Computed values

the formation of RuHCl2I(CO)2 from RuCl2(CO)2 and HI by gas-phase oxidative addition was studied in ωB97M-V on a saddle from the learned potential OrbMol-v2 (remark: not checked against measurements; DFT didn't confirm this saddle), where its electronic energy of the transition structure in step 2 of the 2-step singlet mechanism referenced to the isolated reactants equals 32.0 kJ/mol.